Simulation summary

amorphous InGaZnO4 with a low mass density of 4.75 g cm⁻³, In atom (neighbours O at 2.07, 2.08, 2.10, 2.17 and 2.24 Å; nearest metal Ga at 2.92 Å; 2.35 Å from the defect) at an O vacancy (charge +1; the missing O was bonded to 3 In; nearest metals In at 2.0 Å, In at 2.2 Å, In at 2.3 Å, Ga at 3.3 Å and Ga at 3.7 Å) by LAK on r2SCAN geometries (remark: not checked against measurements; a learned potential made the glass; the isotropic part lacks core polarization; this form is never the stable one in HSE06) -> isotropic ¹¹⁵In hyperfine coupling 213 MHz, principal ¹¹⁵In hyperfine value (smallest in size) 204 MHz, principal ¹¹⁵In hyperfine value (middle in size) 205 MHz, principal ¹¹⁵In hyperfine value (largest in size) 230 MHz